Calculated properties

Fe6Co5Ni (Pmmm), -1.6% uniaxial strain along [010] by MACE-MPA-0 (machine-learned potential) → volume 12 Å³/atom
Co<sub>7</sub>Si<sub>4</sub> (P-6m2, no. 187), treated as non-magnetic by WC (remark: doubtful: the average over energy may be far from the value at the Fermi level itself, and can even change the other way) → density of states within about 0.4 eV of the Fermi level 1.087 states/eV per atom
SnTi<sub>2</sub>PbO<sub>6</sub> (P4/mmm, no. 123), at p = 3 GPa by PBE → calculated band gap 1.2 eV
ordered WSnSe<sub>0.5</sub>Te<sub>3.5</sub> (P3m1, no. 156) by rev-vdW-DF2 → density 8.123 g/cm³, mean distance to the nearest neighbour 2.930 Å, lattice constant a 3.516 Å, lattice constant c 30.12 Å, mean distance from the Sn site to its 6 nearest neighbours 3.181 Å
GaSc<sub>5</sub>N<sub>6</sub> (P4/mmm, no. 123), +2% (001) biaxial strain, out-of-plane dimension fixed by PBEsol → mean distance to the nearest neighbour 2.190 Å, shortest distance from N to its first shell of neighbours 2.135 Å, longest distance from N to its first shell of neighbours 2.269 Å
zirconium mononitride (P6<sub>3</sub>/mmc, no. 194), uniaxially strained by +0.5% along [0001] by r2SCAN → lattice constant a 3.184 Å, lattice constant c 5.516 Å, density 7.216 g/cm³, mean distance to the nearest neighbour 2.298 Å, shortest distance from N to its first shell of neighbours 2.298 Å, longest distance from N to its first shell of neighbours 2.298 Å [experiment: unstrained ZrN (Fm-3m): density = 7.32 g/cm³ (theoretical density)]
TiMo (Cmmm), -2.4% uniaxial strain along [010] by SevenNet-l3i5 (machine-learned potential) → energy relative to the unstrained cell 3.803 meV/atom, uniaxial stress, positive in tension -3.077 GPa
ordered Ta<sub>0.5</sub>Nb<sub>0.5</sub>P (Pmm2, no. 25) by LDA (remark: doubtful) → mean Fermi velocity 3.275 10⁵ m/s
hcp magnesium metal (P6<sub>3</sub>/mmc, no. 194) by PBE+D3 → lowest optical phonon at the zone centre (negative if imaginary) 124.5 cm⁻¹
ordered Hg<sub>0.5</sub>Zn<sub>0.5</sub>S<sub>0.625</sub>Se<sub>0.375</sub> (Cm, no. 8), uniaxially strained by +2% along [100] by Stillinger-Weber (force field) → volume 24 Å³/atom
chalcopyrite AGS (I-42d, no. 122) by PBE → lattice constant a 5.784 Å, lattice constant c 10.68 Å, density 4.492 g/cm³, mean distance to the nearest neighbour 2.390 Å, shortest distance from Ga to its first shell of neighbours 2.332 Å, longest distance from Ga to its first shell of neighbours 2.332 Å [experiment: a = 5.757, c = 10.304 Å (chalcopyrite), density = 4.58 g/cm³]
ordered ScIn<sub>0.5</sub>Ga<sub>0.5</sub>O<sub>3</sub> (R3, no. 146) by MACE-MPA-0 (machine-learned potential) → formation energy -2.7 eV/atom